compound; space group; theory; result
La2Au3Ga4Al; P-4m2; r2SCAN meta-GGA; "quadrupole coupling size (Al) 7.96 MHz; highest NQR line (Al) 2.39 MHz"
La₂Rh₃IrGe₄; P4̄m2, #115; r2SCAN meta-GGA; "nearest neighbours (Rh–Ge) 2.49 Å; nearest neighbours (Ir–Ge) 2.51 Å; nearest neighbours (La–Rh) 3.26 Å"
LuCo₃; R3̄m, #166; r2SCAN meta-GGA; density 10.4 g/cm³
CsAmMo₂O₈; Pccm, #49; r2SCAN meta-GGA; "electron density of states mass 8.1 m_e; effective density of conduction states at 300 K 5.8e+20 per cm³; distance to the next conduction band of its spin 1.51 eV; hole density of states mass 24 m_e; effective density of valence states at 300 K 3e+21 per cm³; distance to the next valence band of its spin 0.00 eV"
LiPuO4; P21/c; r2SCAN+U; "energy above hull 81 meV/atom; density 6.75 g/cm³"
Rb3CmV2O8; P-3m1; r2SCAN meta-GGA; distance to the next valence band of its spin 0.07 eV
Ca3YAl8; R3m; r2SCAN meta-GGA; "unscreened plasma energy of free electrons 4.79 eV; least unscreened plasma energy over polarisations 4.56 eV; lowest plasmon 13.52 eV; plasmonic quality −ε1/ε2 at 633 nm 0.02; sunlight absorbed by an opaque piece 36 %; daylight through a 10 nm film 20 %"
RbHgZnF₆; C2/m, #12; r2SCAN meta-GGA; "field gradient Vzz (Rb) 0.69 ×10²¹ V/m²; field gradient's asymmetry (Rb) 0.99; quadrupole coupling size (Rb) 2.22 MHz; highest NQR line (Rb) 1.28 MHz"
ScNi₂Au; P4/mmm, #123; r2SCAN meta-GGA; "electrons per atom (filled shells, Sc 3d) 2.0; band centre from the Fermi level (filled shells, Sc 3d) -3.28 eV; electrons per atom (filled shells, Ni 3d) 8.9; band centre from the Fermi level (filled shells, Ni 3d) -2.17 eV; electrons per atom (filled shells, Au 5d) 9.6; band centre from the Fermi level (filled shells, Au 5d) -6.03 eV"
NaHgNpBr6; P312; r2SCAN+U; "mean Bader basin volume (Na) 9.4 Å³; mean Bader basin volume (Hg) 21.9 Å³; mean Bader basin volume (Np) 22.3 Å³; mean Bader basin volume (Br) 38.8 Å³"
Eu₃O(OH)₄; P3̄m1, #164; r2SCAN+rVV10; volume 12.9 Å³ per atom
Li2BaNpF8; C2; r2SCAN+U; "energy above hull 22 meV/atom; density 5.32 g/cm³"
NbNi₄Cu; F4̄3m, #216; r2SCAN meta-GGA; "states at the Fermi level per eV per atom of its element (Nb 4d) 0.41; states at the Fermi level per eV per atom of its element (Ni 3d) 0.53; states at the Fermi level per eV per atom of its element (Cu 3d) 0.055"
SrIn₃Ga₂; Immm, #71; r2SCAN meta-GGA; "colour CIELAB (L*) 85; colour CIELAB (a*) 0.00; colour CIELAB (b*) -2; colour CIELAB (C*) 2"
CaV3O8; C2/m; r2SCAN+U; electron effective mass 1.80 electron masses
YSc₁₂Al₃; P4/mmm, #123; r2SCAN meta-GGA; "elastic constant (C11) 90.0 GPa; elastic constant (C12) 43.3 GPa; elastic constant (C13) 43.0 GPa; elastic constant (C33) 105 GPa; elastic constant (C44) 49.1 GPa; elastic constant (C66) 50.0 GPa"
Ag₂CrO₄; Fd3̄m, #227; r2SCAN meta-GGA; "field gradient Vzz (Ag) 5.40 ×10²¹ V/m²; field gradient's asymmetry (Ag) 0.00; field gradient Vzz (Cr) 0.00 ×10²¹ V/m²; field gradient Vzz (O) 4.68 ×10²¹ V/m²; field gradient's asymmetry (O) 0.00; quadrupole coupling size (O) 2.90 MHz"
ordered Mg₀.₅Zn₀.₅Zr₃; Pm3̄, #200; r2SCAN meta-GGA; "wavelength (dip in reflectance) 570 nm; reflectance (dip in reflectance) 60 %"
L21 Fe₂TiSb; -; r2SCAN meta-GGA; "interband ε2 (3 eV) 22; interband ε2 (5 eV) 9.4"
La₂RhIrSn₄; Amm2, #38; r2SCAN meta-GGA; resistivity times mean free path along worst axis 57.3 ×10⁻¹⁶ Ω m²
YbRh₂Si₂; I4/mmm, #139; r2SCAN meta-GGA; "electrons per atom (filled shells, Yb 5d) 1.9; band centre from the Fermi level (filled shells, Yb 5d) -4.13 eV; electrons per atom (filled shells, Yb 4f) 13.7; band centre from the Fermi level (filled shells, Yb 4f) -0.51 eV; electrons per atom (filled shells, Rh 4d) 8.4; band centre from the Fermi level (filled shells, Rh 4d) -3.44 eV"
La5Rh4Si10; P4/mbm; r2SCAN meta-GGA; "mean Bader charge (La) 1.46 e; mean Bader charge (Rh) -1.12 e; mean Bader charge (Si) -0.28 e"
CaZrSe₃; Pnma, #62; r2SCAN+rVV10 shifted to the HSE06 gap; "refractive index at long wavelengths 2.96; electronic permittivity 8.77; refractive index at 589 nm 3.47; birefringence at long wavelengths 0.247; birefringence at 589 nm 0.490; onset of direct absorption at 1 per μm 1.45 eV"
ordered Rb₀.₅Na₀.₅CdBr₃; R3, #146; r2SCAN+rVV10; "electron density of states mass 0.33 m_e; effective density of conduction states at 300 K 4.8e+18 per cm³; distance to the next conduction band 3.10 eV; hole mass 1.6 m_e; hole density of states mass 5.6 m_e; effective density of valence states at 300 K 3.3e+20 per cm³"
C₁₆H₆CoN₁₀; P2₁/c, #14; r2SCAN+rVV10; elastic constant (C46) -4.0 GPa
Ti₄CSb₂; Pbam, #55; r2SCAN meta-GGA; "interband ε2 (0.5 eV) 39; interband ε2 (0.75 eV) 30; interband ε2 (1 eV) 29; interband ε2 (1.25 eV) 26; interband ε2 (1.5 eV) 22; interband ε2 (2 eV) 17"
BaLaAl₂Ge₂; P3̄m1, #164; r2SCAN meta-GGA; "wavelength (dip in reflectance) 490 nm; reflectance (dip in reflectance) 39 %"
RbBa₃SbO₆; R3̄c, #167; r2SCAN shifted to the HSE06 gap; "refractive index at long wavelengths 1.89; electronic permittivity 3.56; refractive index at 589 nm 1.92; birefringence at long wavelengths 0.022; birefringence at 589 nm 0.024; Abbe number 36"
Mg₄Au₂Ge; R3̄m, #166; r2SCAN meta-GGA; calculated band gap 0.00 eV
Y₃AuZn; Cmcm, #63; r2SCAN meta-GGA; states at the Fermi level 0.66 per eV per atom
LuInI₆; C2, #5; r2SCAN+rVV10; "hole mass (at 3° from [101]) 0.68 m_e; hole mass (at 3° from [10−1]) 2.3 m_e; hole mass (along b) 3.5 m_e"
Sc₄Ru₅In; P4/mmm, #123; r2SCAN meta-GGA; resistivity times mean free path along worst axis 16.7 ×10⁻¹⁶ Ω m²